Calculated properties

triclinic MgIn2SeSTe2 (space group P1, triclinic); DFT-r2SCAN; shear modulus (Hill average): 14.64 GPa; Young's modulus (Hill average): 37.46 GPa; energy of mixing from MgIn2Se2Te2 and MgIn2S2Te2 in the C2 structure: 0.284 meV/atom; Poisson's ratio (Hill average): 0.280; longitudinal speed of sound in a polycrystal: 3.214 km/s; transverse speed of sound in a polycrystal: 1.778 km/s